First-principles data

[r2SCAN+rVV10] Sc₃Te₄ in R3m: net magnetic moment = 0.0 μB/atom
[r2SCAN+rVV10] Sr₂ZnP₂ in Cmc2₁: net magnetic moment = 0.0 μB/atom
[r²SCAN] Ni5Si3 in P63/mcm: net magnetic moment = 0.0 μB/atom
[r²SCAN] MgPd₅Ag₂ in I4/mmm: net magnetic moment = 0.0 μB/atom
[r²SCAN] HfNi₂ZnAl₄ in I4/mmm: net magnetic moment = 0.0 μB/atom
[r2SCAN+U] Sr₇Cu₁₆GaO₂₄ in P1 (remark: the magnetic order is undecided): net magnetic moment = 0.0 μB/atom
[PBE0] Ba15SnO4F24 in Cm: net magnetic moment = 0.0 μB/atom
[HSE] AgIn3As2Te2 in P-4m2: net magnetic moment = 0.0 μB/atom